DFT results

CdHgTe2 (R3m) by DFT (PBE) -> a 4.697 angstrom, length of lattice vector c 22.96 angstrom, ρ_calc 6.451 g/cm^3, average nearest-neighbour interatomic distance 2.872 angstrom, closest atom–atom distance 2.870 angstrom
GaAlS₃ (C2/m) by DFT (PBE) -> a 15.53 angstrom, lattice parameter b 3.657 angstrom, length of lattice vector c 7.059 angstrom, ρ_calc 3.279 g/cm^3, average nearest-neighbour interatomic distance 2.329 angstrom, β (conventional cell) 102.9 deg